At the DFT (PBEsol) level, ZrInZn2 in I-4m2 shows an elastic Debye temperature of 238.9 K.
According to DFT (r2SCAN), NbLaBa2O6 in I4/m, #87 (+1.6% strain along [100], no Poisson relaxation) (remark: without LO-TO splitting) has a top optical phonon of 758 cm-1.
According to DFT (r2SCAN), tetragonal scheelite BiVO4 in I41/a has a theoretical band gap of 2.42 eV.
According to HISS+SOC, Ni3La2Ge in P-6m2, #187 (biaxial ε_∥ = -0.5%, (0001) plane) has a theoretical band gap of 0.00 eV.